DFT results

Within r2SCAN, a freestanding (0001) thin film (t = 1.93 nm) of hexagonal Al3Ir (space group P6_3/mmc) (15 atomic layers, Al termination top and bottom, bulk-truncated d_12 = 1.32 Å to the mixed Al/Ir layer, 300 K, I ∥ [11-20]) (remark: not checked against measurements; magnetic here, unlike the bulk, perhaps spuriously) is found to have a G_ball/W of 7.68 G₀/nm, a ballistic conductance per unit area of 0.308 ×10¹⁵ S/m², a ballistic G/A as a fraction of the bulk value of 1.31, a fraction of bulk conductivity at the same constant scattering time of 1.54 and a majority-spin fraction of the ballistic conductance of 63 %.
Within RPBE on rescaled r²SCAN geometries, a freestanding (100) thin film (t = 0.84 nm) of cubic ScAl (space group Pm-3m) (5-atomic-layer slab, Al termination on both surfaces, 300 K, current ∥ [010]) (remark: not checked against measurements) is found to have a G_ball/W of 4.91 G₀/nm, a ballistic conductance per unit area of 0.446 ×10¹⁵ S/m², a ballistic G/A as a fraction of the bulk value of 1.18 and a fraction of bulk conductivity at the same constant scattering time of 1.34.
A freestanding (100) thin film (t = 1.76 nm) of cubic Nb3Al (triniobium aluminide) (space group Pm-3n) (13 atomic planes ending in Al/Nb at each surface, along whichever <100> direction in the film plane conducts better, 300 K) was studied in PBEsol on rescaled r²SCAN geometries (remark: not checked against measurements; functionals differ widely on its moments), where its ballistic conductance per unit width for a Fermi level shift of -0.2 eV equals 10.4 G₀/nm, its ballistic conductance per unit width for a Fermi level shift of -0.1 eV equals 9.77 G₀/nm, its ballistic conductance per unit width for a Fermi level shift of +0.1 eV equals 10.7 G₀/nm and its ballistic conductance per unit width for a Fermi level shift of +0.2 eV equals 10.8 G₀/nm.
A freestanding (110) thin film (t = 1.12 nm) of cubic W (wolfram) (space group Im-3m) (5 atomic planes, ordered array of 7 F adatoms per nm² on the upper surface, at 300 K, current flow in the [1-1-1] direction) was studied in PBEsol on rescaled r²SCAN geometries (remark: not checked against measurements), where its G_ball/W equals 14.3 G₀/nm, its ballistic conductance per unit area equals 0.989 ×10¹⁵ S/m², its ballistic G/A as a fraction of the bulk value equals 1.04, its fraction of bulk conductivity at the same constant scattering time equals 0.757 and its ballistic conductance relative to the clean film along the same crystal direction equals 0.807.
Within PBEsol, a freestanding (110) thin film (t = 1.84 nm) of cubic Co (cobalt metal) (space group Fm-3m) (15-atomic-layer film with current flowing along [001] at 300 K) (remark: not checked against measurements; a lower magnetic state may have been missed) is found to have a ballistic conductance per unit width for a Fermi level shift of -0.2 eV of 30.2 G₀/nm, a ballistic conductance per unit width for a Fermi level shift of -0.1 eV of 32.0 G₀/nm, a ballistic conductance per unit width for a Fermi level shift of +0.1 eV of 33.2 G₀/nm and a ballistic conductance per unit width for a Fermi level shift of +0.2 eV of 33.3 G₀/nm.
A freestanding (110) thin film (t = 1.16 nm) of tetragonal Ta2Si (ditantalum silicide) (space group I4/mcm) (11-atomic-layer slab, both surfaces Ta-terminated, unrelaxed spacing of 0.75 Å to the subsurface Si layer, T = 300 K, transport along [001]) was studied in RPBE on rescaled r²SCAN geometries (remark: not checked against measurements), where its G_ball/W equals 10.1 G₀/nm, its ballistic conductance per unit area equals 0.666 ×10¹⁵ S/m², its ballistic G/A as a fraction of the bulk value equals 1.34 and its fraction of bulk conductivity at the same constant scattering time equals 1.17.
A freestanding (01-11) thin film (t = 0.7 nm) of trigonal Ta2N (tantalum heminitride) (space group P-3m1) (9-atomic-layer slab, both surfaces Ta-terminated, unrelaxed spacing of 0.18 Å to the subsurface N layer, T = 300 K, transport along [2-1-10]) was studied in PBEsol + non-self-consistent spin-orbit coupling on rescaled r²SCAN geometries (remark: not checked against measurements), where its G_ball/W equals 3.94 G₀/nm, its ballistic conductance per unit area equals 0.437 ×10¹⁵ S/m², its ballistic G/A as a fraction of the bulk value equals 0.667 and its fraction of bulk conductivity at the same constant scattering time equals 0.460.
A freestanding (100) thin film (t = 1.1 nm) of tetragonal CuAl2 (copper dialuminide) (space group I4/mcm) (11 atomic layers, Al termination on both faces, as-cut d_12 = 1.09 Å to the subsurface Al layer, ordered F overlayer on the top face, coverage 3.5 atoms nm⁻², T = 300 K, I ∥ [001]) was studied in PBEsol on rescaled r²SCAN geometries (remark: not checked against measurements; partly reconstructed from the ideal cut), where its ballistic conductance per unit width for a Fermi level shift of -0.2 eV equals 12.7 G₀/nm, its ballistic conductance per unit width for a Fermi level shift of -0.1 eV equals 12.9 G₀/nm, its ballistic conductance per unit width for a Fermi level shift of +0.1 eV equals 11.4 G₀/nm and its ballistic conductance per unit width for a Fermi level shift of +0.2 eV equals 10.9 G₀/nm.
A freestanding (110) thin film (t = 1.17 nm) of cubic Nb (columbium) (space group Im-3m) (5 atomic planes, ordered array of 6.4 H adatoms per nm² on the upper surface, at 300 K, current flow in the [001] direction) was studied in r2SCAN (remark: not checked against measurements), where its ballistic conductance per unit width for a Fermi level shift of -0.2 eV equals 24.2 G₀/nm, its ballistic conductance per unit width for a Fermi level shift of -0.1 eV equals 22.7 G₀/nm, its ballistic conductance per unit width for a Fermi level shift of +0.1 eV equals 21.3 G₀/nm and its ballistic conductance per unit width for a Fermi level shift of +0.2 eV equals 20.5 G₀/nm.
A freestanding (111) thin film (t = 1.13 nm) of cubic Pt (platinum) (space group Fm-3m) (5 atomic planes, ordered array of 7.5 F adatoms per nm² on the upper surface, at 300 K, current flow in the [10-1] direction) was studied in PBEsol (remark: not checked against measurements), where its ballistic conductance per unit width for a Fermi level shift of -0.2 eV equals 22.5 G₀/nm, its ballistic conductance per unit width for a Fermi level shift of -0.1 eV equals 22.9 G₀/nm, its ballistic conductance per unit width for a Fermi level shift of +0.1 eV equals 17.6 G₀/nm and its ballistic conductance per unit width for a Fermi level shift of +0.2 eV equals 15.1 G₀/nm.
A freestanding (112) thin film (t = 0.68 nm) of tetragonal NbAs (niobium monoarsenide) (space group I4_1md) (6-atomic-layer slab with inequivalent surfaces, ordered F overlayer adsorbed on the Nb-terminated top at a coverage of 3.2 atoms nm⁻², current in the [11-1] direction at 300 K) was studied in RPBE on rescaled r²SCAN geometries (remark: not checked against measurements; functionals differ widely on its moments; very sensitive to the Fermi level), where its ballistic conductance per unit width for a Fermi level shift of -0.2 eV equals 1.43 G₀/nm, its ballistic conductance per unit width for a Fermi level shift of -0.1 eV equals 1.17 G₀/nm, its ballistic conductance per unit width for a Fermi level shift of +0.1 eV equals 1.76 G₀/nm and its ballistic conductance per unit width for a Fermi level shift of +0.2 eV equals 2.39 G₀/nm.
Within RPBE on rescaled r²SCAN geometries, a free-standing 1.87 nm thick (110) film of TaN (space group Fm-3m) (12 atomic layers, 300 K, current along [001]) (remark: not checked against measurements) is found to have a G_ball/W of 15.0 G₀/nm, a ballistic conductance per unit area of 0.619 ×10¹⁵ S/m², a ballistic G/A as a fraction of the bulk value of 0.426, a fraction of bulk conductivity at the same constant scattering time of 0.198 and a majority-spin fraction of the ballistic conductance of 49 %.